{"compound": "aminated m-HfO2(001) with 3.8 bridging NH2/nm² and 3.8 bridging OH/nm²", "system": "reaction O-H* + Ru(tmm)(CO)3 → O-Ru(CO)3(tmm·H)* (Ru(tmm)(CO)3 = tricarbonyl(trimethylenemethane)ruthenium), 1.06 nm² supercell", "method": "HSE06-D3(BJ)//r2SCAN+rVV10", "remark": "r2SCAN+rVV10 missed its lab check on barriers; a lower path may exist; a lower, reacted state exists; crowded by its periodic images; the slab has a lower form", "activation barrier (from the adsorbed state) [eV]": 2.61}